PBEsol+SOC run on InPd₂Pu₂ (space group No. 127) (remark: not the ground state) finished: calculated band gap = 0.00 eV
PBEsol run on TlLi₂AsI₆ (112̄0) surface (space group No. 148), 10.8 Å thick finished: calculated band gap = 1.68 eV
PBEsol run on CuPdSr₃, film, in (010) orientation,, thickness ≈ 8 Å, indices referred to the ordered cell, Na substituted for the outermost Sr finished: calculated band gap = 0.00 eV
HISS run on HgCd₄STe₄ (space group No. 160) finished: calculated band gap = 1.03 eV
rVV10 run on HfTeSe4 (space group C2/m), sheet, 1 layer finished: calculated band gap = 1.04 eV
r2SCAN+SOC run on Ba2CuN2 (space group I4/mmm) finished: calculated band gap = 0.00 eV
HSE06 run on AgGeSiP3 (space group Cm) (remark: doubtful) finished: calculated band gap = 0.34 eV
LDA run on TaAs (space group P63/mmc) finished: calculated band gap = 0.00 eV
optB88-vdW run on LaTaN2O (space group Pmc21), (110) surface, 9.9 Å film finished: calculated band gap = 1.85 eV [experiment: bulk LaTaN2O (perovskite): optical gap = 2.0 eV (powder, from absorption onset wavelength, diffuse reflectance)]
HSE06 run on AlPtTh (101̄0) surface (space group No. 189), 6.2 Å thick finished: calculated band gap = 0.00 eV
HSE06 run on SnAg₂MgSe₄ (space group No. 121) finished: calculated band gap = 1.08 eV
HSE06 run on Ta2NbWRu2 (space group Cmmm) finished: calculated band gap = 0.00 eV